{"compound": "amorphous InGaZnO4 generated with a cooling rate of 270 K/ps", "system": "O atom (neighbours Zn at 1.85 Å (which has 3 O), In at 2.03 Å (4 O), In at 2.22 Å (6 O); 3.19 Å from the defect) at an O vacancy (charge +2; the missing O was bonded to 2 In and 1 Zn; nearest metals Zn at 2.0 Å, In at 2.0 Å, In at 2.6 Å, Ga at 3.1 Å and Ga at 3.2 Å), 1 eV smearing, energy calibration from the experimental ZnO peak position", "method": "LAK with a full core hole on r2SCAN geometries", "remark": "not checked against measurements; a learned potential made the glass", "O K-edge XANES peak height (absolute cross section, peak 1 of 3) [Mb]": 1.06, "O K-edge XAS peak cross-section (peak 2 of 3) [Mb]": 0.70, "photoabsorption cross-section σ at the 3rd of 3 O K-edge peaks [Mb]": 0.52}
{"compound": "In-Zn-O in the amorphous phase (In:Zn at. ratio 1:3)", "system": "In atom (neighbours O at 2.08, 2.10, 2.17 and 2.27 Å; H at 1.81 Å; nearest metal Zn at 3.22 Å; 1.81 Å from the defect) at an O vacancy holding two H (charge +2; as one H on metal and a hydroxyl; the missing O was bonded to 1 In and 3 Zn; nearest metals In at 1.9 Å, Zn at 2.2 Å, Zn at 2.2 Å, Zn at 2.3 Å and In at 3.3 Å)", "method": "r2SCAN meta-GGA", "remark": "not checked against measurements; a learned potential made the glass; without the cell's charged background, about 0.2 eV higher per unit of positive charge; with the core hole its sign may differ", "initial-state In 1s core-level binding energy shift relative to the In average in the defect-free film [eV]": 0.46, "initial-state In 1s core-level shift (CLS) from the same atom's binding energy in the pristine structure [eV]": 0.99}
{"compound": "a 4-atom Pd cluster on Al(111)", "system": "lowest form found, unreacted with the surface", "method": "r2SCAN+rVV10", "remark": "this method missed its lab check; a larger cell may hold a lower, longer shape; rests on an intact structure that is metastable against reacting with the surface", "average adatom–adatom binding energy per atom of the cluster, isolated-adatom reference (positive = attractive) [eV]": 0.19, "energy cost of splitting off one atom as an isolated adatom [eV]": 0.29, "binding energy per atom relative to free atoms (positive = bound) [eV]": 4.78, "ΔE of fission into supported clusters of size 2 and 2 [eV]": 0.41}
{"compound": "slab of Si(110) whose top-layer atoms are each capped with one H", "system": "etch step (*Si)(*SiH)2SiH + H2O2(g) → (*Si)(*SiH)2Si(OH) + H2O(g) (H2O2 replacing H), 1.25 nm² surface cell", "method": "r2SCAN+rVV10", "interatomic distance between the newly bonded Si and O atoms in the product [Å]": 1.66}
{"compound": "initially bare Ir(100), after adsorbing 3.4 O per nm²", "system": "1.18 nm² cell", "method": "r2SCAN+rVV10", "number of severed backbonds in the slab cell": 0}
{"compound": "BiSbTe3", "space_group": "P2/m, #10", "system": "Ag_i, ordered alloy", "method": "r2SCAN+rVV10 with HSE06 band edges", "remark": "a lower state may be missing; this method missed its lab check", "most positive stable charge state [e]": 1, "lower end of the stable charge-state range [e]": 0.00}
{"compound": "Co", "space_group": "P63/mmc, #194", "system": "interstitial S (S_i) diffusion, FM, minimum diffusivity direction, along [001]", "method": "r2SCAN + harmonic transition-state theory on rescaled RPBE geometries and vibrations", "remark": "not checked against measurements; this functional tends to overestimate metals' moments; most of the impurity would be trapped at vacancies, so a measured diffusivity would be lower", "log₁₀[D(100 °C)/(m² s⁻¹)]": -19.5, "log₁₀[D(400 °C)/(m² s⁻¹)]": -14.1, "log₁₀[D(800 °C)/(m² s⁻¹)]": -11.6, "effective activation energy of diffusivity, −k_B d(ln D)/d(1/T), at 400 °C [eV]": 0.90, "log10 of the diffusion pre-exponential factor D_0 (m²/s) at 400 °C": -7.3}
{"compound": "amorphous Hf2Si2O5N2", "system": "one He atom, at one cell's lowest site, centred 2.69 Å from the nearest atom of the undisturbed glass, closest contact He to O 2.70 Å", "method": "r2SCAN on r2SCAN+rVV10 geometries", "remark": "not checked against measurements; a learned potential made the glass", "solution energy (relative to the free gas, negative if bound) [eV]": 0.04}